{"formula": "tetragonal Y3Si6N11", "sg": "P4bm", "case": "-1% biaxial strain in the (001) plane", "xc": "MACE-MPA-0 (machine-learned potential)", "total energy per atom referenced to zero strain [meV per atom]": 2.752, "average in-plane stress (tensile positive) [GPa]": -3.710}
{"formula": "ScAlN2", "sg": "P4/mmm", "case": "+2% uniaxial strain along [100]", "xc": "RPBE", "total energy per atom referenced to zero strain [meV per atom]": 4.720, "uniaxial stress (tension positive) [GPa]": 7.366}
{"formula": "rhombohedral ordered GaTe0.5S0.5", "sg": "R-3m", "case": "+0.5% biaxial strain in the (10-10) plane", "xc": "PET-OMat-S (machine-learned potential)", "total energy per atom referenced to zero strain [meV per atom]": 0.015, "average in-plane stress (tensile positive) [GPa]": 0.034}
{"formula": "Pb2HfTiO6", "sg": "I4/m", "case": "-1.5% uniaxial strain along [100]", "xc": "MACE-MPA-0 (machine-learned potential)", "total energy per atom referenced to zero strain [meV per atom]": 1.802, "uniaxial stress (tension positive) [GPa]": -2.888}
{"formula": "rock-salt caesium bromide", "sg": "Fm-3m", "case": "-4.5% biaxial strain in the (001) plane", "xc": "r2SCAN meta-GGA", "total energy per atom referenced to zero strain [meV per atom]": 25.03, "average in-plane stress (tensile positive) [GPa]": -2.063}
{"formula": "rhombohedral Pt3NiAl4", "sg": "R3", "case": "+1% biaxial strain in the (0001) plane", "xc": "EAM (force field)", "total energy per atom referenced to zero strain [meV per atom]": 1.028, "average in-plane stress (tensile positive) [GPa]": 1.181}
{"formula": "Cd3ZnSe4", "sg": "P3m1", "case": "+1.5% shear strain between [11-20] and [1-100]", "xc": "Stillinger-Weber (force field)", "total energy per atom referenced to zero strain [meV per atom]": 0.613, "shear stress [GPa]": 0.505}
{"formula": "orthorhombic strontium tin oxide", "sg": "Imma", "case": "+1.5% biaxial strain in the (001) plane, other dimensions held", "xc": "MACE-MPA-0+D3(BJ) (machine-learned potential)", "total energy per atom referenced to zero strain [meV per atom]": 5.971, "average in-plane stress (tensile positive) [GPa]": 4.556}
{"formula": "rhombohedral Y2Ru3Ni", "sg": "R-3m", "case": "+1% biaxial strain in the (11-20) plane", "xc": "PET-OMAD-S (machine-learned potential)", "total energy per atom referenced to zero strain [meV per atom]": 1.295, "average in-plane stress (tensile positive) [GPa]": 1.270}
{"formula": "D019 Ti3Ga", "case": "+1.5% uniaxial strain along [11-20], other dimensions held", "xc": "rev-vdW-DF2", "total energy per atom referenced to zero strain [meV per atom]": 1.774, "uniaxial stress (tension positive) [GPa]": 2.508}
{"formula": "MgZn2O3", "sg": "P3m1", "case": "+2.25% biaxial strain in the (0001) plane", "xc": "SevenNet-l3i5 (machine-learned potential)", "total energy per atom referenced to zero strain [meV per atom]": 7.318, "average in-plane stress (tensile positive) [GPa]": 4.093}
{"formula": "AlN", "sg": "F-43m", "case": "+1.5% biaxial strain in the (111) plane", "xc": "MEAM (force field)", "total energy per atom referenced to zero strain [meV per atom]": 5.322, "average in-plane stress (tensile positive) [GPa]": 5.348}